tetragonal PbYBa (space group I4/mmm); PET-MAD-S 1.6 (machine-learned potential) (remark: without LO-TO splitting); highest Γ-point phonon frequency 146 cm^-1
tetragonal Pd5YSe (space group P4/mmm), -1.5% axial strain in the [001] direction; r2SCAN meta-GGA; cell length a 4.148 Å; lattice parameter c 7.034 Å; ρ 9.602 g/cc; average nearest-neighbor distance 2.656 Å; d_min(Pd–first shell) 2.562 Å; maximum distance from Pd to its first-shell neighbors 2.933 Å
rhombohedral BiY2SbO6 (space group R3); HSEsol; calculated E_g (direct) 4.421 eV
monoclinic Au3AgSb (space group C2/c); DFT (PBEsol); frequency of the lowest Γ-point optical mode (negative values denote imaginary frequencies) 38.80 cm^-1
AgCNS (space group C2/c), -1% biaxial strain in the (100) plane; r2SCAN meta-GGA; maximum distance from Ag to its first-shell neighbors 2.126 Å; strain component in the direction normal to (100) 1.628 %
tetragonal HgPb4S3Se2 (space group I4/mmm); r2SCAN meta-GGA; formation enthalpy -0.5 eV atom⁻¹
Sr3Y2Cu2O5Se2 (space group I4/mmm); DFT (PBEsol); directional harmonic mean hole mass ⟨1/m_h*⟩⁻¹ 0.811 m_0
HfZr2Rh3 (space group Immm), -0.5% biaxial strain in the (001) plane; r2SCAN meta-GGA; cell length a 3.236 Å; b lattice parameter 4.350 Å; lattice parameter c 15.13 Å; ρ 10.44 g/cc; average nearest-neighbor distance 2.721 Å; d_min(Hf–first shell) 2.702 Å